compound; symmetry; theory; remark; result
GaAl3Sb3As; Pmm2; LDA; doubtful; mean electron effective mass 0.15 m_e
Cs4Na2Li2Te3Se; Fmm2; DD-PBE0+SOC; -; computed band gap 3.35 eV
La3CoSn; Pm-3m; SevenNet-l3i5 (machine-learned potential); -; lowest optical phonon at the zone centre (negative if imaginary) 37.69 cm⁻¹
LaInSe3; Pnma; r2SCAN+SOC; doubtful: it includes the strain energy of another functional's geometry; formation energy -1.49 eV/atom
PSeCl; P3m1; HSE06+D3; -; computed band gap 1.50 eV
AgTaWMo; Pmmm; LDA; doubtful: it includes the strain energy of another functional's geometry; formation energy 0.35 eV/atom
Al2B2AsP3; Pm; HSE06; -; "density 3.115 g/cm³; mean distance to the nearest neighbour 2.081 Å; lattice constant a 5.806 Å; lattice constant b 3.514 Å; lattice constant c 6.359 Å; β of the conventional cell 90.16 °"
Ba2Pd3Ga; Pmm2; HSE06; -; bulk modulus 49 GPa